Computed values

Within PBEsol, N<sub>7</sub>Ti<sub>2</sub>W<sub>3</sub>Zr<sub>2</sub> (space group R3m) is found to have a volume of 10 Å³/atom.
Within PBEsol, InS<sub>2</sub>Sc<sub>4</sub>Se (space group P2/m) is found to have a volume of 19 Å³/atom.